First-principles data

Within DD-PBE0 on HSE06 geometries, P substituting for Si paired with B substituting for Si in zircon-type hafnium silicate (charge -1, spin 1/2, about C1 symmetry, nucleus: Hf with 8 O at 2.11 to 2.27 Å, 3.48 Å from the atom with the most spin) (remark: this charge is never the stable one; the isotropic part lacks core polarization) is found to have a Hf-177 isotropic HFCC of -6.81 MHz and a ¹⁷⁷Hf dipolar HFC A_dip (A∥ = A_iso + 2A_dip) of 0.32 MHz.
Y substituting for Zr paired with F substituting for O in HZO (HfZrO4) (Pc) (polar orthorhombic phase, Hf and Zr in alternate (001) planes, charge +1, spin 1/2, on the O site with 1 Hf and 2 Zr at a mean 2.11 Å, about C1 symmetry, nucleus: Hf with 7 O at 2.04 to 2.22 Å, 2.17 Å from the atom with the most spin) was studied in HSE06 hybrid DFT (remark: a lower, rearranged state exists; the isotropic part lacks core polarization), where its Hf-177 isotropic HFCC equals -20.4 MHz and its ¹⁷⁷Hf dipolar HFC A_dip (A∥ = A_iso + 2A_dip) equals -0.72 MHz.